Computed values

Q: What does PBEsol give for ordered Ag$_{2}$Te$_{1.5}$Se$_{0.5}$S [Cm]?
A: The DOS within ~0.4 eV of E$_{F}$ is 0.382 states/eV per atom and the excess enthalpy over a mechanical mixture of C2/m Ag$_{2}$Te$_{2}$S and C2/m Ag$_{2}$Se$_{2}$S is -1.394 meV per atom.